Calculated properties

According to r²SCAN+rVV10, Ca-substituted polar orthorhombic Hf₀.₅Zr₀.₅O₂ with Ca on 3.12% of cation sites and 1.56% of the O sites vacant to compensate it (coherent with the (111) plane of the polar phase at -3% biaxial strain, in its own most stable orientation, one SQS supercell (Zr₁₆Hf₁₅CaO₆₃)) has a mean Bader charge on Ca atoms of 1.57 e, a mean Bader charge on Hf atoms of 2.72 e, a mean Bader charge on Zr atoms of 2.68 e and a mean Bader charge on O atoms of -1.35 e.